DFT results

crystal & symmetry & case & method & remark & result \\
\hline
Sc$_2$Te$_3$ & R$\bar{3}$, No. 148 & - & GGA-PBEsol & doubtful: the gap is so narrow that the bands may be crossed or inverted & calculated band gap 0.05 eV \\
ErZn$_2$ & Imma, No. 74 & - & PBEsol+U & - & density of states N(E) averaged over approximately E$_F$ ± 0.2 eV 0.894 states/eV per atom; degree of spin polarisation around E$_F$ -32.71 %; largest on-site spin moment 3.020 Bohr magnetons \\
(11$\bar{2}$0) CaYS$_2$ surface & P6$_3$/mmc, No. 194 & thickness t = 5.8 Å & GGA-PBEsol & - & density of states N(E) averaged over approximately E$_F$ ± 0.2 eV 0.540 states/eV per atom \\
Cu$_2$Sn$_2$As$_3$Sb & C2, No. 5 & - & r²SCAN & - & mean nearest-neighbour (NN) distance of arsenic for a coordination number of 2 2.359 Å \\
Co$_2$TeO$_3$Cl$_2$ & P2$_1$/m, No. 11 & 2D sheet, thickness 1 layer & HSE & - & ionisation energy 8.02 eV \\
Y$_2$SSe$_2$ & Cmcm, No. 63 & antimony substituting for sulfur ($\mathrm{Sb_{S}}$), 1-in-6 replacement & r²SCAN & doubtful & total magnetization of the cell 0.333 Bohr magnetons; largest on-site spin moment 0.118 Bohr magnetons \\
(110) TiMnFeAl surface & F$\bar{4}$3m, No. 216 & thickness t = 6.2 Å & PBEsol+DMFT & - & long-time d-shell moment in the paramagnet (maximum over sites) 2.824 Bohr magnetons; maximum instantaneous local moment of a d shell 3.148 Bohr magnetons \\
K2HgSiTe4 & I-42m & Au substituting for Hg, 1 in 4 & r²SCAN+SOC & - & ΔE$_{sub}$ 1.06 eV \\